{"compound": "SnSiGe2O8", "space_group": "P-1", "method": "RPBE", "remark": "doubtful: it includes the strain energy of another functional's geometry", "energy relative to the composition-weighted average of SnGeO4 and SiGeO4 in their P21/c forms [meV/atom]": -14.06}